When As on N's site next to Mn on Ga's site in wurtzite GaN (P63mc) (charge 0, spin 2, about C3v symmetry, nucleus: Ga with 3 N at 1.93 to 1.94 Å and 1 As at 2.30 Å, 3.86 Å from the atom with the most spin, mean of 3 alike) is calculated with r2SCAN on HSE06 geometries (remark: the isotropic part lacks core polarization; in a test radical the isotropic part was over 25% off the all-electron value), the isotropic hf interaction constant a of ⁶⁹Ga is 11.9 MHz and the axial hyperfine coupling constant b of ⁶⁹Ga (with A∥ = a + 2b) is 1.03 MHz.
We ran DD-PBE0 on HSE06 geometries on the Zn–Li complex (Zn_Ga–Li_i) in β-Ga2O3 (charge +1, spin 1/2, on the Ga site with 4 O at a mean 1.84 Å, about C1 symmetry, nucleus: Ga with 6 O at 1.92 to 2.08 Å, 2.01 Å from the atom with the most spin) (remark: the isotropic part lacks core polarization) and found that its isotropic hf interaction constant a of ⁶⁹Ga is -49.3 MHz and its axial hyperfine coupling constant b of ⁶⁹Ga (with A∥ = a + 2b) is -0.19 MHz.
We ran PBEsol on HSE06 geometries on a Ge atom occupying a P lattice site in GaP (charge 0, spin 1/2, about C1 symmetry, nucleus: Ga with 3 P at 2.34 to 2.36 Å and 1 Ge at 2.52 Å, 2.52 Å from the atom with the most spin) (remark: sensitive to the k-mesh; the isotropic part lacks core polarization) and found that its isotropic hf interaction constant a of ⁶⁹Ga is 66.7 MHz and its axial hyperfine coupling constant b of ⁶⁹Ga (with A∥ = a + 2b) is 28.4 MHz.